DFT results

The etch step (*Si)Si(OH)3 + HF(g) → *SiH + SiF(OH)3(g) (HF breaking the last Si-Si back bond; once the site has reacted with 2 H2O) on H/Si(110) at a coverage of one H on every top-layer Si atom (1.25 nm² slab model) was studied in r²SCAN+rVV10 (remark: may include the relief of strain in an etched pit), where its interatomic distance between the newly bonded Si and H atoms in the product equals 1.49 angstrom.